We ran DFT-r2SCAN on the point defect La_{Si} in α-Si₃N₄ (6c site, 4-fold coordinated by nitrogen, average site–N distance 1.74 Å) (remark: this charge state isn't settled) and found that its minimum La–N interatomic distance in charge state -1 is 2.33 Å, its displacement of La from the lattice site in charge state -1 is 2.22 Å, its minimum La–N interatomic distance in charge state -2 is 2.41 Å and its displacement of La from the lattice site in charge state -2 is 2.26 Å.

We ran DFT-r2SCAN on the point defect La_{Ga} in wurtzite GaN and found that its minimum La–N interatomic distance in charge state +1 is 2.26 Å, its displacement of La from the lattice site in charge state +1 is 0.24 Å, its minimum La–N interatomic distance in charge state 0 is 2.28 Å and its displacement of La from the lattice site in charge state 0 is 0.04 Å.

When the point defect La_{Al} in monoclinic GaAl₇N₈ in Cm, #8 (ordered compound, not a random alloy, Wyckoff site 2a, 4 × N at d_avg = 1.90 Å) is calculated with DD-RSH-CAM, the minimum La–N interatomic distance in charge state +2 is 2.22 Å, the displacement of La from the lattice site in charge state +2 is 0.14 Å, the minimum La–N interatomic distance in charge state +1 is 2.25 Å, the displacement of La from the lattice site in charge state +1 is 0.15 Å, the minimum La–N interatomic distance in charge state 0 is 2.26 Å and the displacement of La from the lattice site in charge state 0 is 0.01 Å.

We ran r2SCAN+rVV10 on the point defect La_{B} in h-BN (remark: this charge state isn't settled) and found that its minimum La–N interatomic distance in charge state +2 is 2.35 Å, its displacement of La from the lattice site in charge state +2 is 1.39 Å, its minimum La–N interatomic distance in charge state -2 is 2.30 Å and its displacement of La from the lattice site in charge state -2 is 1.28 Å.